Calculated properties

Mn3Fe (P63/mmc), (10-10) surface, 12.7 Å film; DFT (PBEsol) (remark: doubtful); magnetic moment per atom 0.0 Bohr magnetons per atom
RuCoNi2 (P-6m2), (11-20) surface, 7.6 Å film; hybrid DFT (HSE06) (remark: doubtful: the run may have ended in a false, metastable or unconverged electronic or spin state); N(E) within ~0.2 eV of E_F 0.263 states/eV per atom; electron spin polarization in an energy window around E_F -3.09 %; largest single-site spin moment (m_max) 2.254 μB
ordered Sr0.5Ca0.5Si2(11-20) (P-3m1, #164), 5.9 Å film; DFT (r2SCAN) (remark: doubtful); N(E) within ~0.2 eV of E_F 0.353 states/eV per atom
Ca4PdPt2 (R-3m, #166); DFT (r2SCAN); bulk modulus 57 GPa
OZr3, slab cut parallel to the (10-10) plane, about 8 Å thick, with C for the outermost O; DFT (PBEsol); average nearest-neighbour interatomic distance 2.184 Å; separation of the outermost nuclei along the surface normal 6.659 Å; distance from a substituted site to the nearest host atom in the film 2.092 Å
CaPt5Sb (P-1, #2), neutral Ca on the Pt site (12-fold site), 42-atom cell; DFT (r2SCAN); N(E) within ~0.4 eV of E_F 0.481 states/eV per atom
α-diarsenic tritelluride (C2/m, #12), Bi-on-Te substitution (site 1 of 3), 8.33% Bi; rVV10; a-axis length 14.13 Å; lattice parameter b 4.183 Å; unit cell dimension c 10.26 Å; average bond length at the dopant site (3 nearest neighbors) 3.024 Å; per-atom volume change ΔV/V_0 -1.097 %
SSe2Te2Zn5 (Cm, #8), neutral interstitial Te, 30-atom cell; AM05; theoretical maximum bandgap in the neighbourhood of the Fermi energy 1.074 eV; theoretical energy gap between occupied and unoccupied states 1.074 eV
ordered BaGa0.5Al0.5 (R3m, #160), neutral Al vacancy, 28-atom cell, from the pure elements; MACE-MPA-0 (machine-learned potential); defect formation enthalpy ΔH_f 1.1 eV
Cu2SSe3SnZn (P1, #1), Cl-on-S substitution, 1 in 4; optB86b-vdW (remark: doubtful: it includes the strain energy of another functional's geometry); substitution energy 0.3 eV
Au2CaS4Si (I222, #23); PET-OMAD-S (machine-learned potential); atomic volume 22 Å3/atom
I3IrTe6 (R-3c, #167), Cl-on-I substitution, 1 in 12; HSE06+D3; a-axis length 15.50 Å; unit cell dimension c 9.894 Å; average bond length at the dopant site (2 nearest neighbors) 2.772 Å; per-atom volume change ΔV/V_0 -1.270 %
As2Ca (P2_1/m, #11); DFT (PBEsol); Hill-averaged shear modulus G_H 30.78 GPa; Hill Young's modulus E_H 76.98 GPa; VRH Poisson's ratio 0.251; v_L (polycrystal) 4.407 km/s; transverse acoustic velocity v_T in polycrystalline form 2.542 km/s; Θ_D (elastic) 299.6 K
InNb2Ti2 (C2/m, #12); PET-OMAD-S (machine-learned potential); E_form 0.0 eV per atom
Ga3AlPSb3 (P3m1), (11-20) surface, 6.3 Å film; DFT (LDA); theoretical min. direct gap 0.505 eV
Bi4Cd3Hf4Mg (Amm2, #38); PET-OMat-S (machine-learned potential); atomic volume 25 Å3/atom
LaLi2Te4Y (P2/m, #10), Na-on-Li substitution (site 2 of 2), 1 in 8; hybrid DFT (HSE06); substitution energy 0.1 eV
Au5Co2Fe2Ni3 (Cm, #8); EAM (force field); Hill-averaged shear modulus G_H 36.91 GPa; Hill Young's modulus E_H 102.2 GPa; highest Γ-point phonon frequency of the simulation cell 212.7 cm-1; mixing enthalpy with respect to Amm2 FeCoNi4 and Amm2 FeCoAu4 -11.15 meV per atom; VRH Poisson's ratio 0.384; v_L (polycrystal) 3.727 km/s
Mn2O6Ti(10-10) (P-31m, #162), 16.5 Å film; hybrid DFT (HSE06) (remark: not the ground state); magnetic moment per atom 0.7 Bohr magnetons per atom
CdGeK2SSe3 (Cm, #8); DFT (PBEsol); theoretical band-gap energy 1.8 eV
CuGaPt4(100) (C2/m, #12), 22.0 Å film; r²SCAN+SOC (remark: doubtful: it includes the strain energy of another functional's geometry); E_surf 1.8 J m-2
SrZn3(100) (Pmmn, #59), 6.4 Å film; r²SCAN+SOC; E_surf 0.8 J m-2
AlCuSe4Zn2 (Pm, #6); hybrid DFT (HSE06); a-axis length 6.570 Å; lattice parameter b 3.973 Å; unit cell dimension c 6.936 Å; ρ 4.926 g/cc; average nearest-neighbour interatomic distance 2.403 Å; average distance between Cu and its 4 nearest neighbours 2.429 Å
N2ScTi2(010) (Immm, #71), 10.3 Å film; DFT (PBEsol); N(E) within ~0.2 eV of E_F 0.640 states/eV per atom
Fe2Si (P-3m1), Sb substituting for Si, 1 in 12; SevenNet-0 (machine-learned potential); substitution energy 2.2 eV
AuCdKS2 (P2/c, #13); hybrid DFT (HSE06); theoretical min. direct gap 3.450 eV; hole effective mass m_h* harmonically averaged over directions 0.921 mₑ
AlS2Sn(11-20) (R-3m, #166), 3.5 Å film; DFT (PBEsol); N(E) within ~0.2 eV of E_F 0.216 states/eV per atom
trilead tetraoxide (Pb3O4) (Pbam, #55), Ge-on-Pb substitution (site 2 of 2), 1 in 12; rSCAN (remark: doubtful: it includes the strain energy of another functional's geometry); substitution energy 0.4 eV
BeSe4Zn3 (P-43m, #215), Te-on-Se substitution, 1 in 16; HISS; theoretical maximum bandgap in the neighbourhood of the Fermi energy 3.315 eV; theoretical energy gap between occupied and unoccupied states 3.315 eV
ordered LiCl0.5Br0.5 (P-4m2, #115), neutral Cl vacancy, 32-atom cell; MGGAC; theoretical maximum bandgap in the neighbourhood of the Fermi energy 3.932 eV; theoretical energy gap between occupied and unoccupied states 1.706 eV
AgHoTe2 (P-42_1m, #113); DFT (PBEsol); a-axis length 6.964 Å; unit cell dimension c 4.673 Å; ρ 7.737 g/cc; average nearest-neighbour interatomic distance 2.879 Å; minimum interatomic distance 2.848 Å [lab value: AgHoTe2 (trigonal, CuScS2 type, P3m1): density = 7.8 g/cm³ (X-ray)]
GaO8RuSr4 (Cmmm, #65); DFT (r2SCAN) (remark: not the ground state); E_form -2.5 eV per atom